{"formula": "ordered Mg0.25Cd0.75S", "sg": "P-43m", "case": "biaxially strained by -0.8% in the (001) plane", "xc": "HSE06 hybrid DFT", "average volume per atom [Å3/atom]": 24.6}